First-principles data

Calculations on a near-interface Al-O bond (regular, non-defective) in the Al<sub>2</sub>SiO<sub>5</sub>/GaN(0001) stack (1.4 Å into the amorphous Al2SiO5 from interface 1, the Ga face, (0001), of GaN against Al2SiO5, total charge 0, reaction: among the atoms of Al-O + HF, a step that breaks O-H, O-Al, O-Al, Al-F, Al-O and Al-F and forms O-H, Al-O, Al-F and Al-O) with r2SCAN + harmonic transition-state theory (remark: one path at one site in one model; a more direct path may be much lower; an end point may not be fully relaxed; more than one step, with one saddle converged; only H's modes are counted; no tunnelling; not checked against measurements) yield a kinetic isotope effect on the forward rate, hydrogen over deuterium (at 125 °C) of 4.0 and a kinetic isotope effect on the forward rate, hydrogen over deuterium (at 400 °C) of 2.4.

Calculations on a dangling orbital on arsenic back-bonded to two Ga atoms close to where Al<sub>2</sub>O<sub>3</sub> meets the As-terminated (001) face of GaAs (0.7 Å into the GaAs from interface 1, the upper As-terminated (001) face of GaAs against Al2O3, total charge -1, reaction: As-H + H in a bond of the channel → bare As + H2) with r2SCAN + harmonic transition-state theory (remark: one path at one site in one model; the bonds that change differ from those named; the H2 is bound to the site; an end point may not be fully relaxed; more than one step, with one saddle converged; only H's modes are counted, with one too many at the saddle; no tunnelling; not checked against measurements) yield a kinetic isotope effect on the forward rate, hydrogen over deuterium (at 125 °C) of 1.3 and a kinetic isotope effect on the forward rate, hydrogen over deuterium (at 400 °C) of 1.1.

With r2SCAN + harmonic transition-state theory, we obtain for a Ge dangling bond (backed by three Ge) near the interface of GeO2 on Ge(001) (1.5 Å into the Ge from interface 2, total charge 0, reaction: Ge• + NH3 → Ge-NH2 + H) (remark: one path at one site in one model; the bonds that change differ from those named; the released atom ends up bonded, not free; only H's modes are counted, with one too many at the saddle; no tunnelling; not checked against measurements) a kinetic isotope effect on the forward rate, hydrogen over deuterium (at 125 °C) of 3.7 and a kinetic isotope effect on the forward rate, hydrogen over deuterium (at 400 °C) of 1.9.

With r2SCAN + harmonic transition-state theory, we obtain for a Si dangling bond (backed by two Si and one Ge, a model of the Pb1 centre) near the interface of SiO<sub>2</sub> on strained Si<sub>0.75</sub>Ge<sub>0.25</sub>(001), lattice-matched in-plane to Si (1.0 Å into the Si0.75Ge0.25 from interface 1, total charge 0, reaction: Si-F + H2O → Si-OH + HF) (remark: one path at one site in one model; a higher saddle may be missing; only H's modes are counted, with one too many at the saddle; no tunnelling; not checked against measurements) a kinetic isotope effect on the forward rate, hydrogen over deuterium (at 125 °C) of 0.9, a kinetic isotope effect on the forward rate, hydrogen over deuterium (at 400 °C) of 1.0, a kinetic isotope effect on the reverse rate, hydrogen over deuterium (at 125 °C) of 0.7 and a kinetic isotope effect on the reverse rate, hydrogen over deuterium (at 400 °C) of 0.9.

Calculations on a Si dangling bond (backed by three Si, a model of the Pb1 centre) near the interface of SiO<sub>2</sub> on (001) silicon (model 2) (1.1 Å into the Si from interface 2, total charge 0, reaction: Si• + HF → Si-F + H) with r2SCAN + harmonic transition-state theory (remark: one path at one site in one model; the released atom ends up bonded, not free; an end point may not be fully relaxed; only H's modes are counted; no tunnelling; not checked against measurements) yield a kinetic isotope effect on the forward rate, hydrogen over deuterium (at 125 °C) of 5.3 and a kinetic isotope effect on the forward rate, hydrogen over deuterium (at 400 °C) of 2.8.

With r2SCAN + harmonic transition-state theory, we obtain for a Ge dangling bond (backed by two Ge and one O) near the interface of Al2O3 on Ge(001) (0.9 Å into the Ge from interface 1, the upper (001) face of Ge against Al2O3, total charge 0, reaction: Ge• + HF → Ge-F + H) (remark: one path at one site in one model; the released atom ends up bonded, not free; only H's modes are counted; no tunnelling; not checked against measurements) a kinetic isotope effect on the forward rate, hydrogen over deuterium (at 125 °C) of 4.2 and a kinetic isotope effect on the forward rate, hydrogen over deuterium (at 400 °C) of 2.4.